First-principles data

L10 MnGa in P4/mmm, +1% biaxial strain in the (001) plane by DFT (PBEsol) => net magnetic moment μ 1.20 Bohr magnetons per atom
Co1 O1 S1 Zn1 in P3m1, +2.4% equibiaxial strain in (0001) by LDA+U => net magnetic moment μ 0.75 Bohr magnetons per atom